First-principles data

- M-type LuTaO4 (space group C2/c), Au substituting for Ta, 1 in 4: DD-RSH-CAM theoretical largest energy gap near the Fermi level 4.499 eV, theoretical HOMO-LUMO gap 4.499 eV